PET-MAD-S 1.6 (machine-learned potential) run on cubic barium chloride, +1.5% uniaxial strain along [001] finished: total energy per atom referenced to zero strain = 1.001 meV/atom, uniaxial tensile stress (negative in compression) = 0.635 GPa
PET-MAD-S 1.6 (machine-learned potential) run on rhombohedral Al₂AsSb (R3m) finished: elastic stiffness constant C44 = 29.35 GPa, Poisson's ratio (Hill) = 0.266, Vickers hardness HV from an empirical formula = 4.823 GPa, aggregate compressional wave velocity VP = 5.021 km s⁻¹, aggregate shear-wave velocity VS = 2.834 km s⁻¹, Debye temperature from elastic constants = 316.1 K
LDA run on cubic InMnF₄ (P4̄3m) (remark: not the ground state) finished: volume = 17.3 Å³/atom
PET-OMat-S (machine-learned potential) run on Ga₄Te₂SeS, two-dimensional structure, -2% uniaxial strain along a shortest lattice vector finished: total energy per atom referenced to zero strain = 2.748 meV/atom, in-plane uniaxial stress (+ tensile, − compressive) = -1.307 N/m
PET-OMAD-S (machine-learned potential) run on hexagonal TaGe (P6₃/mmc), at 4 GPa, started as wurtzite finished: volume = 20.7 Å³/atom
r2SCAN run on rhombohedral Al₄NPAs₂ (R3m) finished: E_form = -0.60 eV per atom
PBEsol run on cubic perovskite CsHgF3 (Pm-3m), +2.4% biaxial strain in the (001) plane finished: theoretical density = 6.557 g/cc, average nearest-neighbour interatomic distance = 2.487 angstrom, distance from cesium to the closest atom in its first coordination shell = 3.249 angstrom, maximum distance from Cs to its first-shell neighbors = 3.316 angstrom, strain component in the direction normal to (001) = -1.772 %
PBE run on tetragonal Hf₂ZrTiSe₈ (I4̄2m) finished: E_form = -1.01 eV per atom
PBEsol run on C15 TaV₂ finished: frequency of the lowest Γ-point optical mode (negative values denote imaginary frequencies) = 155.4 cm⁻¹
PBE run on AgNaClBr (P3m1), on the lattice of AgCuClBr finished: computed direct band gap = 2.270 eV
SCC-DFTB (tight binding) run on silicon-XII finished: Hill-averaged shear modulus GH = 61.97 GPa, Young's modulus (Voigt–Reuss–Hill average) = 154.1 GPa, E − E(Ia3̄) = 24.56 meV/atom, Poisson's ratio (Hill) = 0.243, Vickers hardness HV from an empirical formula = 9.357 GPa [expt.: Si (Fd-3m): shear modulus = 64 GPa (300 K), Young's modulus = 165 GPa (bulk), microindentation hardness = 11.27 GPa; Si (amorphous): Poisson's ratio = 0.22 (298 K)]
PBE run on orthorhombic Ga₂AlAsSb₂ (Imm2) (remark: doubtful: it includes the strain energy of another functional's geometry) finished: E_form = -0.23 eV per atom
LDA run on Mo2SeTe3 (Imm2), -1% biaxial strain in the (010) plane finished: volume = 23.0 Å³/atom
PBEsol run on tetragonal AgTlS₂ (I4̄m2) finished: volume = 21.3 Å³/atom
PBEsol run on CoAuNi2Ge4 (Pm) finished: electronic density of states near the Fermi level (within about 0.2 eV) = 0.339 states/eV per atom
PBEsol run on WSSe, two-dimensional structure (remark: doubtful) finished: IP = 5.81 eV